Simulation summary

CsO₈P₂Sb (P3̄), +1.6% [0001] uniaxial strain by DFT-r2SCAN => calculated band gap 3.78 eV